First-principles data

Formula  Space group  System  Theory  Remark  Result
monoclinic ordered Ga0.125Al0.875N  Cm, monoclinic  Ca atom occupying a Ga lattice site, ordered alloy, chemical potentials referenced to the elemental phases  rev-vdW-DF2 with HSE06 band edges  not converged with the cell's size; not checked against measurements  defect formation energy with EF halfway between the VBM and CBM 1.17 eV; lowest-formation-energy charge state at midgap -1 e
rhombohedral Pb2ZrTiO6 (lead zirconate titanate 50/50)  R3m, rhombohedral  Se atom occupying an O lattice site, 9b lattice site, coordination shell of 1 Ti and 1 Zr, mean distance 2.05 Å, best-case growth for forming this defect, selenium chemical potential at -0.32 eV and oxygen at -1.47 eV with respect to their elemental values  r2SCAN with HSE06 band edges  a lower state may be missing; not checked against measurements  defect formation energy with EF halfway between the VBM and CBM 3.31 eV
GaAl3P4  P-43m  Pd on Ga's site, an ordered alloy, with the pure elements as reservoirs  HSE06  a hybrid suits this metal reservoir poorly; not checked against measurements  defect formation energy with EF halfway between the VBM and CBM 2.21 eV; lowest-formation-energy charge state at midgap -1 e; defect formation energy of the +1 charge state for EF at the valence band edge 1.94 eV; defect formation energy of the 0 charge state for EF at the valence band edge 2.34 eV; defect formation energy of the -1 charge state for EF at the valence band edge 3.37 eV; defect formation energy of the -2 charge state for EF at the valence band edge 5.20 eV
cubic ordered Ga0.75Al0.25P  P-43m, cubic  Pt interstitial defect, ordered alloy, chemical potentials referenced to the elemental phases  rev-vdW-DF2 with HSE06 band edges  a lower state may be missing; not checked against measurements  defect formation energy with EF halfway between the VBM and CBM 1.97 eV; lowest-formation-energy charge state at midgap 0.00 e
cubic perovskite strontium titanium oxide  -  Cd atom occupying a Ti lattice site, chemical potentials referenced to the elemental phases  r2SCAN with HSE06 band edges  not checked against measurements  defect formation energy with EF halfway between the VBM and CBM 8.81 eV; lowest-formation-energy charge state at midgap -2 e
LiNbO3-type lithium metatantalate  -  Re atom occupying a Ta lattice site, under the most favourable growth conditions for the dopant, Δμ_Re = -0.39 eV and Δμ_Ta = -5.47 eV relative to the elemental phases  r2SCAN with HSE06 band edges  not checked against measurements  defect formation energy with EF halfway between the VBM and CBM -0.10 eV
Mg3CdTe4  P-43m  interstitial Ti, an ordered alloy, with the pure elements as reservoirs  rev-vdW-DF2 with HSE06 band edges  a lower state may be missing; not checked against measurements  defect formation energy with EF halfway between the VBM and CBM 1.62 eV; lowest-formation-energy charge state at midgap 1 e
GaAlSb2  P-4m2  C on Al's site, an ordered alloy, with the pure elements as reservoirs  r2SCAN+rVV10 with HSE06 band edges  not checked against measurements  defect formation energy with EF halfway between the VBM and CBM 4.50 eV; lowest-formation-energy charge state at midgap 1 e
luzonite Ga3AlAs4  P-43m  H on As's site, an ordered alloy, with the pure elements as reservoirs  HSE06  not checked against measurements  defect formation energy with EF halfway between the VBM and CBM 3.39 eV; lowest-formation-energy charge state at midgap 0.00 e; defect formation energy of the +2 charge state for EF at the valence band edge 2.01 eV; defect formation energy of the 0 charge state for EF at the valence band edge 3.39 eV; defect formation energy of the -2 charge state for EF at the valence band edge 5.79 eV
wurtzite InN  P63mc  interstitial Pd, with the pure elements as reservoirs  rev-vdW-DF2 with HSE06 band edges  an unsure finite-size correction; a lower state may be missing; not checked against measurements  defect formation energy with EF halfway between the VBM and CBM 2.92 eV; lowest-formation-energy charge state at midgap 2 e
Al2SbAs  P-4m2  Hf on Al's site, an ordered alloy, with the pure elements as reservoirs  rev-vdW-DF2 with HSE06 band edges  not checked against measurements  defect formation energy with EF halfway between the VBM and CBM 1.09 eV; lowest-formation-energy charge state at midgap 1 e
tellurantimony (antimony tritelluride)  -  Ba atom occupying a Sb lattice site, chemical potentials referenced to the elemental phases  rev-vdW-DF2 with HSE06 band edges  an unsure finite-size correction; not checked against measurements  defect formation energy with EF halfway between the VBM and CBM -2.69 eV; lowest-formation-energy charge state at midgap -1 e
rhombohedral bismuth triselenide  R-3m, rhombohedral  H atom occupying a Se lattice site, Wyckoff position 6c, 3-fold coordinated by Bi, mean distance 2.85 Å, elemental reservoirs  r2SCAN+rVV10 with HSE06 band edges  not checked against measurements  defect formation energy with EF halfway between the VBM and CBM 1.85 eV; lowest-formation-energy charge state at midgap 1 e
zinc-blende cadmium(II) telluride  -  Sb atom occupying a Cd lattice site, chemical potentials referenced to the elemental phases  r2SCAN+rVV10 with HSE06 band edges  not checked against measurements  defect formation energy with EF halfway between the VBM and CBM 1.96 eV; lowest-formation-energy charge state at midgap 1 e
tetragonal ordered In0.5Al0.5P  P-4m2, tetragonal  F atom occupying a P lattice site, chemical potentials referenced to the elemental phases  r2SCAN with HSE06 band edges  not checked against measurements  defect formation energy with EF halfway between the VBM and CBM -1.99 eV; lowest-formation-energy charge state at midgap 0.00 e
cubic BN (boron nitride)  F-43m, cubic  Ca atom occupying a B lattice site, chemical potentials referenced to the elemental phases  rev-vdW-DF2 with HSE06 band edges  not converged with the cell's size; not checked against measurements  defect formation energy with EF halfway between the VBM and CBM 9.79 eV; lowest-formation-energy charge state at midgap -1 e